First-principles data

Compound & Case & Method & Ionization energy of occupied level 1, counted from the highest, degenerate levels grouped [eV] \\
\hline
gaseous ZnMe(OSiMe3) & name: methyl(trimethylsiloxo)zinc & G0W0@ωB97X-D3(BJ)//ωB97X-D3(BJ) & 10.0 \\